Relaxed structures from a DFT study of In on Al's site in GaAl7N8 (Cm)

They can include metastable forms and reference structures, such as a clean host or a free molecule. Learned potentials proposed many of the starting structures, and made any amorphous part.

A periodic cell (Al27Ga4InN32), relaxed in r2SCAN with forces of up to 0.31 eV/Å left:
64
Lattice="-5.0094 -6.2314 -5.3961 5.0094 -6.2314 5.3961 -5.0098 -6.2314 5.3975" pbc="T T T"
Al -5.057 -7.807 -2.705
Al -2.482 -9.381 -1.808
N -4.379 -9.336 -1.84
N -4.617 -6.23 -1.796
In -2.509 -6.23 -1.803
N -6.914 -12.461 0.014
Al -5.005 -12.461 0.002
N -6.96 -9.323 -0.017
Ga -5.013 -9.341 -0.005
N -1.901 -9.339 0.001
N -1.901 -3.121 0.001
N -1.889 -6.23 0.181
Al -7.508 -10.878 0.877
N -4.384 -10.932 0.901
Al -2.504 -10.901 0.889
N 0.613 -10.874 0.927
N -4.397 -7.754 0.927
N 0.624 -7.835 0.935
Al -2.499 -4.655 0.95
N 0.624 -4.625 0.936
N 0.612 -1.587 0.927
Al -2.499 -7.805 0.951
N -6.839 -14.167 2.611
N -6.839 -10.757 2.612
Al -4.969 -14.045 2.683
N -1.937 -14.034 2.686
Al -4.97 -10.878 2.683
N -1.937 -10.889 2.686
Al -0.047 -10.885 2.691
Al -5.006 -7.781 2.711
N -1.891 -7.805 2.733
Al 0.004 -7.794 2.709
N -1.892 -4.655 2.733
Al 0.003 -4.667 2.709
N -4.407 -15.591 3.606
Al -2.518 -15.574 3.599
N -4.405 -12.462 3.559
Al -2.483 -12.461 3.595
N 0.63 -9.356 3.557
N -4.407 -9.332 3.606
Al -2.518 -9.349 3.599
Al 2.528 -9.311 3.588
N -4.373 -6.23 3.563
Al -2.48 -6.23 3.602
N 0.59 -6.23 3.596
Al 2.496 -6.23 3.595
Al -5.003 -15.576 5.4
Ga -4.972 -12.462 5.429
N -1.94 -12.462 5.416
Al -0.044 -12.462 5.424
N -1.95 -9.368 5.379
Ga -0.003 -9.351 5.391
Al -5.002 -9.348 5.4
Ga -5.007 -6.23 5.396
N 3.061 -6.23 5.392
Al -2.504 -14.021 6.315
Al -2.503 -10.903 6.315
N 0.613 -10.938 6.323
Al -2.499 -7.814 6.273
N 0.626 -7.759 6.297
Al 2.505 -7.79 6.285
N -1.893 -13.991 8.104
N -1.893 -10.931 8.104
Al 0.004 -10.911 8.107

A periodic cell (Al27Ga4InN32, charge +2), relaxed in r2SCAN with forces of up to 0.32 eV/Å left:
64
Lattice="-5.0094 -6.2314 -5.3961 5.0094 -6.2314 5.3961 -5.0098 -6.2314 5.3975" pbc="T T T"
Al -5.076 -7.818 -2.726
N -4.384 -9.322 -1.832
N -4.772 -6.235 -1.764
Al -2.583 -9.561 -1.643
In -2.754 -6.236 -1.48
N -6.978 -9.365 0.038
Ga -5.035 -9.346 0.028
N -1.893 -9.339 0.027
N -1.893 -3.129 0.027
N -1.843 -6.234 0.324
Al -7.523 -11.007 0.768
N -4.356 -10.946 0.866
Al -2.491 -10.926 0.919
N 0.619 -10.886 0.919
N -4.399 -7.762 0.929
N 0.619 -1.583 0.919
N 0.61 -7.852 0.951
Al -2.505 -7.837 1.001
Al -2.505 -4.631 1
N 0.61 -4.617 0.951
N -6.667 -13.34 2.37
N -6.668 -11.593 2.371
N -1.938 -14.047 2.706
Al -4.862 -13.925 2.669
Al -4.863 -11.008 2.67
N -1.937 -10.885 2.706
Al -0.066 -10.883 2.67
Al -5.005 -7.812 2.71
N -1.908 -7.845 2.748
Al -0.022 -7.796 2.703
Al -0.022 -4.674 2.704
N -1.908 -4.625 2.748
N -4.407 -6.234 3.533
Al -2.512 -6.235 3.508
Al -2.544 -15.567 3.624
N -4.467 -15.538 3.584
N -4.268 -12.466 3.634
N -4.467 -9.395 3.584
Al -2.544 -9.366 3.623
N 0.626 -9.379 3.564
N 0.61 -6.235 3.561
Al 2.498 -6.235 3.589
Al -2.398 -12.466 3.651
Al 2.426 -9.138 3.754
N -1.894 -6.235 5.215
Al -0.001 -6.235 5.349
Al -4.995 -15.57 5.401
Ga -4.934 -12.466 5.443
Al -4.995 -9.362 5.401
Ga -0.026 -9.354 5.424
N -1.969 -9.335 5.433
N 3.066 -6.234 5.384
N -1.964 -12.466 5.497
Al -0.114 -12.466 5.5
Al -2.514 -7.694 6.164
Al -2.536 -14.047 6.334
Al -2.536 -10.884 6.334
N 0.61 -10.938 6.325
N 0.654 -7.754 6.262
Al 2.519 -7.774 6.315
N -1.894 -14.042 8.114
N -1.894 -10.89 8.114
Al 0.005 -10.889 8.106
Ga -0.006 -12.466 10.771

A periodic cell (Al27Ga4InN32, charge -2), relaxed in r2SCAN with forces of up to 0.23 eV/Å left:
64
Lattice="-5.0094 -6.2314 -5.3961 5.0094 -6.2314 5.3961 -5.0098 -6.2314 5.3975" pbc="T T T"
Al -5.088 -7.788 -2.702
N -4.379 -9.331 -1.857
In -2.603 -6.219 -1.911
Al -7.531 -9.376 -1.813
Al -2.466 -9.335 -1.828
Al -2.465 -3.128 -1.83
Ga -10.003 -12.464 0.004
N -6.963 -9.325 -0.035
Ga -5.016 -9.337 -0.015
N -1.897 -9.323 -0.026
N -1.897 -3.142 -0.027
N -1.827 -6.234 0.159
N -4.359 -10.939 0.845
Al -2.496 -10.883 0.85
Al -7.492 -10.893 0.909
N 0.61 -10.869 0.918
N 0.61 -7.855 0.931
N -4.4 -7.751 0.928
Al -2.486 -7.779 0.91
Al -2.487 -4.688 0.908
N 0.61 -4.609 0.932
N 0.61 -1.596 0.922
N -6.675 -10.653 2.54
N -6.694 -14.253 2.554
N -1.998 -14.141 2.608
N -1.989 -10.793 2.613
Al -4.879 -14.04 2.671
Al -4.868 -10.883 2.668
Al -0.059 -10.923 2.699
Al -5.017 -7.794 2.709
N -1.893 -7.786 2.716
Al -0.004 -7.8 2.693
N -1.894 -4.679 2.715
Al -0.005 -4.666 2.693
N -4.282 -12.463 3.541
N 0.63 -9.365 3.539
N -4.39 -15.616 3.615
Al -2.262 -12.467 3.597
N -0.308 -12.474 3.647
N -4.382 -9.309 3.618
Al -2.514 -9.323 3.584
N -4.379 -6.232 3.555
Al -2.486 -6.233 3.59
N 0.593 -6.233 3.574
Al 2.496 -6.231 3.59
Al -5.006 -15.58 5.389
Ga -4.933 -12.464 5.377
N -1.953 -9.368 5.366
Ga -0.006 -9.361 5.38
Al -5.005 -9.348 5.388
N -1.899 -6.231 5.387
Al 0.006 -6.232 5.375
N 3.076 -6.233 5.381
Al -0.133 -12.466 5.455
N -2.038 -12.462 5.553
N 0.642 -7.758 6.244
Al 2.506 -7.815 6.242
Al -2.529 -14.044 6.341
Al -2.529 -10.882 6.341
N 0.608 -10.948 6.323
Al -2.484 -7.8 6.306
N -1.901 -13.998 8.124
N -1.902 -10.926 8.125
Al -0.008 -10.903 8.104

A periodic cell (Al27Ga4InN32, charge -4), relaxed in r2SCAN with forces of up to 0.29 eV/Å left:
64
Lattice="-5.0094 -6.2314 -5.3961 5.0094 -6.2314 5.3961 -5.0098 -6.2314 5.3975" pbc="T T T"
Al -5.017 -7.83 -2.607
N -4.489 -9.459 -1.819
Al -7.508 -9.384 -1.803
Al -2.563 -9.138 -1.771
In -2.777 -6.423 -1.82
Al -2.466 -3.171 -1.831
Ga -9.987 -12.474 0.017
Ga -5.064 -9.389 0.037
N -1.854 -9.359 -0.007
N -7.002 -9.345 -0.023
N -1.877 -3.137 -0.018
N -1.784 -6.172 0.201
N -4.301 -10.978 0.841
Al -2.547 -7.766 0.753
Al -2.445 -10.891 0.857
N 0.607 -10.871 0.896
N 0.615 -7.853 0.923
Al -2.496 -4.67 0.909
N 0.626 -4.615 0.949
Al -7.5 -10.946 1.004
N -4.461 -7.791 0.982
N 0.628 -1.605 0.956
N -6.589 -14.326 2.434
N -6.52 -10.452 2.448
N -1.964 -14.141 2.622
Al -4.835 -14.042 2.649
N -1.944 -10.812 2.621
Al 0.049 -10.962 2.722
Al -4.813 -10.869 2.669
Al -5.058 -7.844 2.747
N -1.913 -7.784 2.656
Al -0.027 -7.811 2.671
N -1.926 -4.695 2.708
Al -0.042 -4.723 2.689
N -4.247 -12.466 3.541
N 0.618 -9.344 3.545
N -4.361 -15.612 3.611
Al -2.234 -12.465 3.613
Al -2.474 -9.323 3.555
Al -2.508 -6.252 3.564
N 0.579 -6.264 3.568
N -4.401 -6.242 3.557
Al 2.483 -6.199 3.603
N -0.31 -12.478 3.693
N -4.327 -9.307 3.668
N -1.94 -9.38 5.341
Al -4.991 -15.584 5.379
Ga -4.919 -12.455 5.367
Al -4.982 -9.357 5.412
Ga -0.005 -9.357 5.388
N -1.887 -6.236 5.361
Al 0.02 -6.243 5.372
N 3.1 -6.242 5.386
Al -0.142 -12.502 5.495
N -2.043 -12.462 5.59
N 0.7 -7.761 6.222
Al 2.551 -7.812 6.25
N 0.597 -10.956 6.337
Al -2.46 -7.798 6.288
Al -2.525 -14.063 6.369
Al -2.516 -10.863 6.379
Al -0.045 -10.882 8.128
N -1.935 -13.971 8.165
N -1.934 -10.873 8.168

A periodic cell (Al27Ga4InN32, charge -4, atomic moments summing to 0.9 μB), relaxed in r2SCAN with forces of up to 0.15 eV/Å left:
64
Lattice="-5.0094 -6.2314 -5.3961 5.0094 -6.2314 5.3961 -5.0098 -6.2314 5.3975" pbc="T T T"
Al -5.042 -7.784 -2.687
N -4.434 -9.38 -1.858
Al -7.514 -9.387 -1.818
Al -2.51 -9.241 -1.805
In -2.776 -6.224 -1.846
Al -2.51 -3.228 -1.806
Ga -10.004 -12.464 0.01
N -6.979 -9.355 -0.032
Ga -5.041 -9.358 -0.004
N -1.881 -9.338 -0.017
N -1.879 -3.124 -0.017
N -1.701 -6.234 0.262
N -4.331 -10.955 0.83
Al -2.521 -7.761 0.826
Al -2.519 -4.704 0.822
Al -2.476 -10.882 0.851
N 0.59 -10.857 0.898
N 0.65 -7.867 0.932
N 0.651 -4.597 0.934
N 0.592 -1.607 0.903
Al -7.509 -10.957 0.958
N -4.442 -7.777 0.964
N -6.612 -14.327 2.497
N -6.596 -10.575 2.481
N -1.987 -14.144 2.612
N -1.983 -10.784 2.614
Al -4.85 -14.043 2.661
Al -4.843 -10.88 2.66
Al -0.023 -10.918 2.71
Al -5.051 -7.822 2.735
N -1.922 -7.785 2.677
Al -0.035 -7.783 2.663
N -1.924 -4.68 2.676
Al -0.037 -4.682 2.664
N -4.249 -12.463 3.536
N 0.575 -9.316 3.539
Al -2.503 -6.233 3.549
N -4.365 -15.612 3.627
Al -2.254 -12.464 3.6
N -0.354 -12.468 3.629
N -4.358 -9.314 3.632
Al -2.499 -9.31 3.582
N -4.401 -6.233 3.554
N 0.577 -6.232 3.554
Al 2.48 -6.232 3.593
N -1.887 -6.232 5.336
Al -5.001 -15.566 5.384
Ga -4.873 -12.464 5.383
Al -0.067 -12.467 5.427
Al -4.998 -9.361 5.385
N -1.965 -9.339 5.37
Ga -0.026 -9.344 5.39
Al 0.01 -6.232 5.357
N 3.078 -6.232 5.382
N -2.01 -12.464 5.575
Al 2.529 -7.814 6.245
N 0.673 -7.744 6.228
Al -2.496 -14.065 6.361
Al -2.495 -10.864 6.36
N 0.569 -10.924 6.359
Al -2.499 -7.739 6.353
Al -0.04 -10.879 8.13
N -1.93 -14.017 8.165
N -1.929 -10.907 8.164

A periodic cell (Al27Ga4InN32, charge -3, atomic moments summing to 0.4 μB), relaxed in r2SCAN with forces of up to 0.16 eV/Å left:
64
Lattice="-5.0094 -6.2314 -5.3961 5.0094 -6.2314 5.3961 -5.0098 -6.2314 5.3975" pbc="T T T"
Al -5.075 -7.778 -2.699
In -2.692 -6.287 -1.913
Al -7.518 -9.381 -1.777
N -4.397 -9.341 -1.842
Al -2.479 -9.314 -1.807
Al -2.47 -3.126 -1.807
Ga -10.004 -12.46 0.015
N -1.94 -12.459 -0.001
N -6.973 -9.37 0.012
Ga -5.029 -9.345 0.007
N -1.898 -9.321 -0.013
N -1.901 -3.136 -0.01
N -1.729 -6.207 0.234
N -4.362 -10.946 0.865
Al -2.501 -10.872 0.862
N 0.579 -10.849 0.903
N 0.645 -7.864 0.946
Al -2.5 -7.746 0.869
Al -2.483 -4.691 0.911
N 0.579 -1.607 0.91
Al -7.522 -10.972 0.99
N -4.416 -7.769 0.963
N 0.651 -4.59 0.952
N -6.656 -14.299 2.555
N -1.998 -14.147 2.632
N -2.007 -10.769 2.623
N -6.675 -10.651 2.598
Al -4.863 -14.042 2.682
Al -4.874 -10.883 2.692
Al -0.08 -10.906 2.679
Al -5.023 -7.798 2.733
N -1.9 -7.784 2.701
Al -0.01 -7.798 2.69
N -1.896 -4.67 2.725
Al -0.008 -4.668 2.694
N 0.624 -9.363 3.548
N -4.373 -15.615 3.629
N -4.267 -12.463 3.555
Al -2.265 -12.456 3.608
N -0.351 -12.449 3.608
N -4.378 -9.308 3.637
Al -2.514 -9.303 3.602
N -4.379 -6.229 3.562
Al -2.482 -6.232 3.582
N 0.596 -6.234 3.576
Al 2.495 -6.224 3.602
Al -5.008 -15.561 5.39
Ga -4.881 -12.456 5.408
Al -0.044 -12.475 5.405
Al -5.008 -9.359 5.398
N -1.958 -9.33 5.388
Ga -0.016 -9.35 5.396
N -1.877 -6.23 5.358
Al 0.01 -6.231 5.378
N -1.99 -12.462 5.568
N 0.609 -10.936 6.338
N 0.656 -7.751 6.252
Al 2.516 -7.812 6.264
Al -2.496 -14.051 6.353
Al -2.492 -10.871 6.351
Al -2.509 -7.731 6.362
N -1.9 -10.919 8.149
Al -0.008 -10.894 8.117
N -1.905 -13.993 8.151

A periodic cell (Al27Ga4InN32, charge -1, atomic moments summing to 0.6 μB), relaxed in r2SCAN with forces of up to 0.14 eV/Å left:
64
Lattice="-5.0094 -6.2314 -5.3961 5.0094 -6.2314 5.3961 -5.0098 -6.2314 5.3975" pbc="T T T"
Al -5.066 -7.805 -2.709
N -4.382 -9.342 -1.851
In -2.578 -6.234 -1.934
Al -7.522 -9.361 -1.806
Al -2.476 -9.384 -1.821
N -4.852 -6.232 -1.759
Al -2.476 -3.08 -1.82
N -6.969 -9.338 -0.025
Ga -5.022 -9.344 -0.01
N -1.903 -9.339 -0.014
N -1.902 -3.126 -0.014
N -1.901 -6.232 0.116
Al -7.509 -10.907 0.907
N -4.368 -10.938 0.872
Al -2.497 -10.897 0.872
N 0.6 -10.864 0.916
N -4.406 -7.757 0.926
Al -2.503 -7.792 0.913
N 0.609 -7.835 0.921
Al -2.503 -4.672 0.913
N 0.609 -4.629 0.921
N 0.6 -1.601 0.916
N -6.747 -14.266 2.578
N -6.748 -10.663 2.579
Al -4.922 -14.055 2.672
N -1.953 -14.067 2.662
Al -4.922 -10.873 2.672
N -1.953 -10.86 2.661
Al -0.057 -10.89 2.686
Al -5.014 -7.788 2.707
N -1.894 -7.799 2.705
Al -0.002 -7.793 2.692
N -1.894 -4.665 2.705
Al -0.002 -4.671 2.692
N -4.352 -12.464 3.539
N 0.627 -9.353 3.544
N -4.388 -15.609 3.608
Al -2.403 -12.463 3.594
N -4.389 -9.319 3.608
Al -2.513 -9.334 3.59
N -4.375 -6.232 3.557
Al -2.481 -6.232 3.584
N 0.591 -6.232 3.58
Al 2.493 -6.232 3.592
Al -5.006 -15.575 5.386
Ga -4.984 -12.464 5.384
Al -5.006 -9.353 5.386
N -1.96 -9.358 5.371
Ga -0.012 -9.351 5.386
Ga -4.998 -6.232 5.398
N -1.893 -6.232 5.378
Al 0.008 -6.233 5.382
N 3.069 -6.232 5.386
N -1.985 -12.464 5.457
Al -0.09 -12.463 5.451
Al -2.521 -14.036 6.315
Al -2.521 -10.892 6.315
N 0.604 -10.938 6.322
Al -2.5 -7.789 6.303
N 0.642 -7.758 6.269
Al 2.513 -7.799 6.268
N -1.9 -13.981 8.102
N -1.9 -10.947 8.102
Al -0.005 -10.908 8.103

A periodic cell (Al27Ga4InN32), relaxed in r2SCAN with forces of up to 0.35 eV/Å left:
64
Lattice="-5.0094 -6.2314 -5.3961 5.0094 -6.2314 5.3961 -5.0098 -6.2314 5.3975" pbc="T T T"
Al -5.009 -7.782 -2.712
N -4.378 -9.343 -1.874
Al -2.494 -9.346 -1.829
N -4.423 -6.225 -1.806
Al -2.515 -6.243 -1.769
Al -2.489 -3.102 -1.765
N -6.906 -9.196 -0.102
Ga -4.98 -9.319 -0.034
N -1.944 -9.334 -0.026
Al -0.046 -9.329 -0.022
N -1.957 -6.243 0.021
Ga -0.009 -6.234 -0.007
N -1.901 -3.1 0.024
In -7.511 -10.91 0.897
N -4.424 -10.934 0.91
Al -2.505 -10.899 0.893
N 0.409 -10.874 0.911
Al -2.514 -7.797 0.9
N 0.613 -7.829 0.907
N -4.394 -7.746 0.92
Al -2.499 -4.669 0.901
N 0.607 -4.643 0.91
N 0.614 -1.579 0.907
N -6.914 -14.007 2.688
Al -5.012 -14.014 2.691
N -1.893 -14.002 2.672
Al -4.972 -10.907 2.727
N -1.944 -10.9 2.706
Al -0.054 -10.902 2.714
Al -5.012 -7.789 2.692
N -1.895 -7.815 2.672
Al 0 -7.8 2.685
N -1.904 -4.668 2.699
Al -0.004 -4.671 2.688
N -6.845 -10.908 2.878
N -4.424 -15.576 3.587
Al -2.515 -15.55 3.55
N -4.376 -12.479 3.562
Al -2.492 -12.468 3.598
N 0.621 -9.353 3.552
N -4.41 -9.33 3.598
Al -2.518 -9.341 3.593
Al -2.487 -6.259 3.554
N -4.388 -6.232 3.55
N 0.599 -6.233 3.561
Al 2.49 -6.229 3.564
N -1.84 -6.382 5.298
Al 0.002 -12.456 5.397
N -1.9 -12.438 5.396
N -1.957 -9.371 5.39
Ga -0.009 -9.35 5.394
Al -5.008 -9.344 5.395
Al 0.037 -6.259 5.368
Ga 4.954 -6.252 5.368
N 3.007 -6.238 5.368
Al -2.504 -13.982 6.283
Al -2.509 -10.908 6.293
N 0.619 -10.934 6.312
Al -2.501 -7.82 6.281
N 0.618 -7.77 6.317
Al 2.499 -7.786 6.297
N -1.904 -14.023 8.085
N -1.894 -10.908 8.083
Al 0.005 -10.906 8.088

A periodic cell (Al27Ga4InN32, charge +2), relaxed in r2SCAN with forces of up to 0.11 eV/Å left:
64
Lattice="-5.0094 -6.2314 -5.3961 5.0094 -6.2314 5.3961 -5.0098 -6.2314 5.3975" pbc="T T T"
Al -4.99 -7.778 -2.706
N -4.38 -9.342 -1.86
Al -2.476 -9.348 -1.819
N -4.413 -6.226 -1.799
Al -2.498 -6.249 -1.757
Al -2.474 -3.098 -1.75
N -6.91 -9.185 -0.097
Ga -4.962 -9.334 -0.023
N -1.936 -9.34 -0.016
Al -0.034 -9.317 -0.028
Al -4.992 -6.224 0.003
N -1.955 -6.245 0.036
N -1.888 -3.102 0.035
In -7.502 -10.916 0.909
N -4.416 -10.937 0.914
Al -2.496 -10.896 0.9
N 0.388 -10.872 0.915
N -4.394 -7.753 0.92
Al -2.493 -7.805 0.908
N 0.62 -7.824 0.909
Al -2.48 -4.666 0.91
N 0.617 -4.644 0.913
N 0.621 -1.58 0.91
N -6.909 -14.009 2.698
Al -4.995 -14.017 2.695
N -1.888 -13.997 2.68
Al -4.957 -10.907 2.726
N -1.94 -10.902 2.707
Al -0.041 -10.906 2.734
Al -4.995 -7.793 2.697
N -1.888 -7.817 2.68
Al 0.021 -7.801 2.689
N -1.896 -4.67 2.71
Al 0.016 -4.674 2.691
N -6.839 -10.908 2.893
Al -2.498 -15.548 3.544
N -4.413 -15.574 3.591
N -4.377 -12.476 3.568
Al -2.476 -12.466 3.606
N 0.624 -9.353 3.561
N -4.405 -9.335 3.603
Al -2.499 -9.344 3.598
Al -2.47 -6.261 3.555
N -4.384 -6.233 3.557
N 0.607 -6.235 3.57
Al 2.513 -6.228 3.567
N -1.831 -6.388 5.302
Ga -5.003 -12.463 5.399
N -1.888 -12.435 5.399
N -1.952 -9.371 5.397
Ga 0.01 -9.355 5.399
Al -4.992 -9.348 5.4
Al 0.056 -6.256 5.371
Ga 4.975 -6.263 5.367
N 3.014 -6.234 5.38
Al -2.486 -13.966 6.296
Al -2.489 -10.913 6.302
N 0.626 -10.933 6.318
Al -2.482 -7.824 6.293
N 0.622 -7.768 6.316
Al 2.521 -7.793 6.304
N -1.898 -14.025 8.095
N -1.89 -10.906 8.092
Al 0.02 -10.904 8.094

A periodic cell (Al27Ga4InN32, charge -2), relaxed in r2SCAN with forces of up to 0.23 eV/Å left:
64
Lattice="-5.0094 -6.2314 -5.3961 5.0094 -6.2314 5.3961 -5.0098 -6.2314 5.3975" pbc="T T T"
Al -5.01 -7.773 -2.713
N -4.395 -9.345 -1.898
Al -2.522 -9.314 -1.872
N -4.432 -6.218 -1.793
Al -2.504 -6.198 -1.817
Al -2.462 -3.117 -1.774
N -6.857 -9.227 -0.09
N -2.039 -9.206 -0.113
Ga -0.005 -12.433 0.008
Ga -4.944 -9.363 -0.014
Al -0.138 -9.292 -0.041
N -1.974 -6.217 0.011
Ga -0.027 -6.235 -0.014
N -1.898 -3.112 0.035
In -7.612 -11.029 0.916
N -4.297 -10.938 0.91
Al -2.269 -10.88 0.893
N -0.315 -10.812 0.919
Al -2.55 -7.762 0.881
N 0.614 -7.835 0.895
N -4.417 -7.737 0.931
Al -2.51 -4.662 0.899
N 0.607 -4.645 0.895
N 0.611 -1.592 0.906
N -1.892 -7.828 2.636
N -6.904 -13.987 2.667
Al -5.009 -14.018 2.687
N -1.889 -14.006 2.689
Al -4.889 -10.902 2.711
Al -0.103 -10.896 2.724
Al -5.01 -7.784 2.7
Al 0.003 -7.804 2.679
N -1.9 -4.671 2.687
Al -0.001 -4.674 2.674
N -2.014 -10.904 2.849
N -6.717 -10.883 2.949
N -4.368 -6.23 3.549
N 0.641 -6.228 3.506
Al 2.512 -6.241 3.548
N -4.419 -15.576 3.598
Al -2.5 -15.568 3.587
N -4.373 -12.506 3.574
Al -2.504 -12.487 3.636
N 0.63 -9.355 3.562
N -4.395 -9.298 3.612
Al -2.52 -9.32 3.627
Al -2.451 -6.265 3.564
N -1.645 -6.501 5.193
N 2.979 -6.316 5.322
N -1.908 -12.462 5.43
Al -0.011 -12.461 5.404
N -1.961 -9.362 5.424
Al -5.013 -9.341 5.389
Ga -0.017 -9.333 5.402
Al 0.16 -6.259 5.356
Al -2.493 -14.037 6.286
Al -2.509 -10.911 6.294
N 0.61 -10.933 6.318
N 0.657 -7.795 6.341
Al 2.521 -7.799 6.303
Al -2.486 -7.749 6.264
N -1.893 -14.034 8.078
N -1.885 -10.898 8.081
Al 0.012 -10.904 8.102

A periodic cell (Al27Ga4InN32, charge -4), relaxed in r2SCAN with forces of up to 0.30 eV/Å left:
64
Lattice="-5.0094 -6.2314 -5.3961 5.0094 -6.2314 5.3961 -5.0098 -6.2314 5.3975" pbc="T T T"
Al -4.949 -7.783 -2.684
N -4.362 -9.355 -1.831
Al -7.481 -9.308 -1.826
Al -2.495 -9.322 -1.807
N -4.407 -6.232 -1.755
Al -2.466 -3.126 -1.759
Al -2.483 -6.211 -1.737
N -6.848 -9.178 -0.125
Al -4.686 -12.441 0.016
N -2.736 -12.439 -0.011
Al -0.114 -9.434 -0.01
Ga -4.962 -9.31 0.045
N -2.018 -9.212 -0.037
Ga -0.005 -6.234 0.013
Al -0.009 -2.971 0.003
N -1.953 -6.231 0.082
N -1.933 -3.106 0.065
N -0.425 -11.093 0.747
Al -2.358 -10.888 0.916
N 0.602 -7.893 0.872
Al -2.497 -4.66 0.93
N 0.619 -4.603 0.877
In -7.604 -10.946 0.992
N -4.401 -10.812 1.029
Al -2.55 -7.764 0.956
N -4.419 -7.71 0.999
N 0.816 -1.646 1.047
Al -0.006 -10.958 2.574
N -1.848 -13.977 2.669
N -1.847 -7.83 2.691
Al 0.026 -7.827 2.657
N -1.841 -4.614 2.688
Al 0.03 -4.642 2.659
N -6.856 -13.987 2.759
Al -4.985 -14.028 2.752
Al -4.895 -10.869 2.795
N -1.94 -10.883 2.838
Al -5.019 -7.716 2.841
N -6.687 -10.908 3.072
N -4.149 -6.153 3.44
N 0.569 -6.232 3.417
N 0.635 -9.38 3.536
N -4.389 -15.588 3.628
N -4.322 -12.5 3.601
Al -2.453 -12.456 3.632
N -4.341 -9.287 3.647
Al -2.482 -9.324 3.649
Al 2.482 -6.266 3.587
Al -2.32 -6.225 3.599
Ga -5.187 -6.548 5.191
N -1.617 -6.373 5.31
Al -0.002 -12.461 5.437
N -1.904 -12.447 5.446
N -1.91 -9.361 5.435
Ga 0.012 -9.369 5.384
Al -2.51 -14.042 6.281
Al -2.5 -10.888 6.315
N 0.626 -10.937 6.314
Al -2.359 -7.755 6.32
Al 2.475 -7.769 6.29
N 0.582 -7.875 6.409
N -1.932 -14.05 8.061
N -1.857 -10.908 8.117
Al 0.067 -10.905 8.109

A periodic cell (Al27Ga4InN32, charge -3, atomic moments summing to 0.4 μB), relaxed in r2SCAN with forces of up to 0.15 eV/Å left:
64
Lattice="-5.0094 -6.2314 -5.3961 5.0094 -6.2314 5.3961 -5.0098 -6.2314 5.3975" pbc="T T T"
Al -5.015 -7.781 -2.712
N -4.394 -9.354 -1.902
Al -2.522 -9.305 -1.871
Al -2.524 -6.16 -1.883
Al -7.529 -9.384 -1.772
N -4.455 -6.243 -1.772
Al -2.461 -3.129 -1.79
Al -0.143 -9.28 -0.059
N -6.846 -9.204 -0.07
N -2.045 -9.191 -0.114
Ga -4.943 -9.365 -0.015
N -1.989 -6.211 -0.022
Ga -0.043 -6.223 -0.039
N -1.895 -3.099 0.028
In -7.701 -11.06 0.853
N -4.273 -10.938 0.907
Al -2.257 -10.873 0.894
N -0.334 -10.788 0.899
N 0.602 -7.821 0.89
N -4.41 -7.743 0.922
Al -2.547 -7.742 0.882
Al -2.506 -4.657 0.878
N 0.607 -4.641 0.884
N 0.605 -1.589 0.901
N -1.902 -7.786 2.646
N -6.898 -13.987 2.669
Al -5.004 -14.002 2.68
N -1.89 -14.034 2.708
Al -4.851 -10.895 2.717
Al -0.03 -10.904 2.689
Al -5.021 -7.804 2.676
Al -0.009 -7.788 2.681
N -1.887 -4.668 2.659
Al 0.001 -4.676 2.662
N -1.983 -10.901 2.854
N -6.64 -10.864 2.993
N -4.411 -6.25 3.479
N 0.656 -6.219 3.503
N -4.44 -15.563 3.576
N -4.34 -12.508 3.571
Al -2.474 -12.49 3.637
N -4.36 -9.283 3.608
Al -2.49 -9.306 3.623
N 0.63 -9.337 3.561
Al -2.49 -6.203 3.623
Al 2.527 -6.239 3.552
N -1.602 -6.555 5.194
N 2.998 -6.314 5.324
Ga -4.965 -18.629 5.369
N -1.912 -12.456 5.442
Al -0.015 -12.464 5.414
N -1.961 -9.362 5.432
Al -5.011 -9.337 5.371
Ga -0.016 -9.313 5.397
Al 0.179 -6.263 5.358
Al -2.503 -14.031 6.292
Al -2.512 -10.906 6.294
N 0.611 -10.923 6.305
N 0.682 -7.79 6.348
Al 2.541 -7.796 6.313
Al -2.488 -7.743 6.273
N -1.903 -14.036 8.078
N -1.89 -10.89 8.08
Al 0.007 -10.899 8.086
